| Compound | Space group | Method | Remark | me* [m0] |
|---|---|---|---|---|
| CaO5PbSTi2 | Amm2, #38 | r²SCAN+rVV10 | doubtful | 0.97 |